Computed values

6H hexagonal perovskite rubidium magnesium chloride by r2SCAN+rVV10 => ρ_calc 2.87 g/cm³, energy relative to competing phases -10 meV atom⁻¹, cohesive energy per atom 3.62 eV atom⁻¹; vs measured: density = 2.77 g/cm³ (6H, single crystal)
Cd3O2Cl2 [P2_1/c] by r2SCAN+rVV10 => ρ_calc 5.73 g/cm³, energy relative to competing phases 4 meV atom⁻¹, cohesive energy per atom 3.12 eV atom⁻¹
Si2Te [P-1] by r2SCAN+D4 => ρ_calc 3.96 g/cm³, energy relative to competing phases 264 meV atom⁻¹
Mg4ZnO5 [I4/m] by r2SCAN+rVV10 => ρ_calc 4.33 g/cm³, energy relative to competing phases 13 meV atom⁻¹, cohesive energy per atom 5.06 eV atom⁻¹
Hf6NiSb2 [P-62m] by r2SCAN => ρ_calc 12.36 g/cm³, energy relative to competing phases -67 meV atom⁻¹, cohesive energy per atom 5.87 eV atom⁻¹, D(EF) 0.54 per eV per atom
Bi2AlS4Br [Pm] by r2SCAN+D4 => ρ_calc 4.73 g/cm³, energy relative to competing phases 105 meV atom⁻¹
Lu7YTa8O32 [C2] by r2SCANh => ρ_calc 9.52 g/cm³, energy relative to competing phases 0 meV atom⁻¹
AgHg2InSe4 [I-42m] by r2SCAN => ρ_calc 6.77 g/cm³, cohesive energy per atom 2.43 eV atom⁻¹, D(EF) 0.003 per eV per atom
Ga2MoO6 [Pbcn] by r2SCAN+rVV10 => ρ_calc 6.05 g/cm³, energy relative to competing phases 34 meV atom⁻¹, cohesive energy per atom 5.33 eV atom⁻¹
Zr48TiSi15 [P1] by r2SCAN => ρ_calc 6.05 g/cm³, energy relative to competing phases 39 meV atom⁻¹, cohesive energy per atom 5.98 eV atom⁻¹, D(EF) 0.95 per eV per atom
Hf7TiSn8F48 [Fm-3m] by r2SCAN0 => ρ_calc 3.91 g/cm³, energy relative to competing phases 84 meV atom⁻¹
Hf3SiN [Cmcm] by r2SCAN => ρ_calc 12.13 g/cm³, energy relative to competing phases -6 meV atom⁻¹, cohesive energy per atom 6.96 eV atom⁻¹, D(EF) 0.40 per eV per atom
BaSi2O5 [Pnma] by r2SCAN+rVV10 => ρ_calc 3.83 g/cm³, energy relative to competing phases -5 meV atom⁻¹, cohesive energy per atom 6.48 eV atom⁻¹; vs measured: density = 3.7 g/cm³ (orthorhombic, 298 K)
Zr7Ta8ZnC16 [P-1] by r2SCAN => ρ_calc 10.21 g/cm³, energy relative to competing phases 82 meV atom⁻¹, cohesive energy per atom 7.83 eV atom⁻¹, D(EF) 0.22 per eV per atom
Y3Zr2N4 [P-3m1] by r2SCAN+rVV10 => ρ_calc 6.17 g/cm³, energy relative to competing phases 44 meV atom⁻¹, cohesive energy per atom 6.71 eV atom⁻¹, D(EF) 0.22 per eV per atom
Sc31CrAg32 [Im-3m] by r2SCAN => ρ_calc 6.41 g/cm³, energy relative to competing phases 15 meV atom⁻¹, cohesive energy per atom 3.69 eV atom⁻¹, D(EF) 0.69 per eV per atom
Sc2PTe [R-3m] by r2SCAN => ρ_calc 4.71 g/cm³, energy relative to competing phases 36 meV atom⁻¹, cohesive energy per atom 5.01 eV atom⁻¹, D(EF) 0.45 per eV per atom
Ba3Sb2O [Pbam] by r2SCAN+rVV10 => ρ_calc 5.55 g/cm³, energy relative to competing phases -22 meV atom⁻¹, cohesive energy per atom 4.31 eV atom⁻¹
Ni2FeO4 [Fd-3m] by r2SCAN+U => ρ_calc 5.60 g/cm³, energy relative to competing phases 14 meV atom⁻¹, D(EF) 0.37 per eV per atom
W2Al [P4_2/mnm] by r2SCAN => ρ_calc 14.41 g/cm³, energy relative to competing phases 50 meV atom⁻¹, cohesive energy per atom 6.56 eV atom⁻¹, D(EF) 0.46 per eV per atom
TiVC2 [C2/m], NM calculation by r2SCAN => ρ_calc 5.38 g/cm³, cohesive energy per atom 6.90 eV atom⁻¹, D(EF) 0.378 per eV per atom
half-Heusler YNiBi [F-43m] by r2SCAN => ρ_calc 8.83 g/cm³, energy relative to competing phases -3 meV atom⁻¹, cohesive energy per atom 4.44 eV atom⁻¹
strontium indate [Fd-3m] by r2SCAN => ρ_calc 5.96 g/cm³, energy relative to competing phases 60 meV atom⁻¹, cohesive energy per atom 4.75 eV atom⁻¹
CuInSeS [I2_12_12_1] by r2SCAN => ρ_calc 5.26 g/cm³, energy relative to competing phases 5 meV atom⁻¹, cohesive energy per atom 3.54 eV atom⁻¹
Ag3BiO3 [I4_1] by r2SCAN => ρ_calc 8.62 g/cm³, energy relative to competing phases 3 meV atom⁻¹, cohesive energy per atom 3.34 eV atom⁻¹
Nb12GaAl3 [Pmmm] by r2SCAN => ρ_calc 7.57 g/cm³, energy relative to competing phases 37 meV atom⁻¹, cohesive energy per atom 5.89 eV atom⁻¹, D(EF) 1.43 per eV per atom
Y5AuTe4 [I4/m] by r2SCAN => ρ_calc 6.59 g/cm³, energy relative to competing phases 21 meV atom⁻¹, cohesive energy per atom 4.76 eV atom⁻¹, D(EF) 0.28 per eV per atom
Mg15TaSi16O48 [Cm] by r2SCAN => ρ_calc 4.29 g/cm³, energy relative to competing phases 293 meV atom⁻¹, cohesive energy per atom 5.81 eV atom⁻¹
Zr5Sb3O [P63/mcm] by r2SCAN => ρ_calc 7.87 g/cm³, energy relative to competing phases 84 meV atom⁻¹, cohesive energy per atom 5.53 eV atom⁻¹, D(EF) 0.41 per eV per atom
In4GeS4 [Pa-3] by r2SCAN => ρ_calc 4.71 g/cm³, energy relative to competing phases -16 meV atom⁻¹, cohesive energy per atom 3.45 eV atom⁻¹
Nb2Au3 [I4/mmm] by r2SCAN+rVV10 => ρ_calc 14.97 g/cm³, energy relative to competing phases 38 meV atom⁻¹, cohesive energy per atom 5.14 eV atom⁻¹, D(EF) 0.65 per eV per atom
Cd8Zn3IrTe12 [P1] by r2SCAN+rVV10 => ρ_calc 6.12 g/cm³, cohesive energy per atom 2.61 eV atom⁻¹